Computed values

Q: What does r²SCANh give for ordered BaHf$_{0.5}$Ti$_{0.5}$O$_3$ in #225?
A: The E$_{form}$ is -3.5 eV atom⁻¹.

Task: estimate the r2SCAN result for Cs2Mg2Mo3O12 in P213.
Answer: ρ 4.10 g cm⁻³, energy above the convex hull of competing phases -30 meV per atom and E$_{coh}$ 5.38 eV atom⁻¹

Q: What does r²SCAN+rVV10 give for the (001) facet of Cs₂AgAsTe₄ in Fddd?
A: The γ$_{surf}$ is 0.2 J m-2.

Task: estimate the HSE06 result for Cs$_2$F$_6$PbSr in #63 (non-spin-polarized).
Answer: volume 23 Å³/atom